When the (0 1 0) surface of orthorhombic Ag₃BrI₂ [Imm2] (film 13.5 angstroms in thickness) is calculated with HSEsol, the theoretical E_g^dir is 2.572 eV.